DFT results

At the PBEsol ΔSCF on r²SCAN+rVV10 geometries level, a surface C atom (bonded to 3 H; 1.3 Å below the adsorbate-free surface's top heavy atom) beside reacted atomic Cl (bonded to the surface, from which CH3 came loose) on a-SiO2 with CH3 bonded to surface Si at 4.1 groups/nm² (adsorbate coverage of 0.69 per nm²) (remark: its lab check passed, but had no case like this; one small patch, and a learned potential made the glass; other products may be lower; about the mean of a spin-split line) shows a binding energy E_b of the carbon 1s level with respect to the vacuum level of the surface without adsorbates (calibrated to one measured line) of 290.24 eV.